We ran DFT (PBEsol) on Cs4Pd2Te3Se [C2/m, monoclinic] (Cm chemical order, 0% hetero-pairs) and found that its electron effective mass m* is 0.64 m₀.